DFT results

Crystal & System & Theory & Remark & Core-level F 1s binding energy (from the Fermi level, calibrated to one measured line) [eV] \\
\hline
bare Al(111) surface & F atom (bonded to C; one of 6 alike) of intact adsorbed hexafluoroacetylacetone (enol), surface coverage 0.91 nm⁻² & PBEsol ΔSCF on r2SCAN+rVV10 geometries & its lab check passed, but had no case like this; the hole is probably overscreened in this small cell & 688.31 \\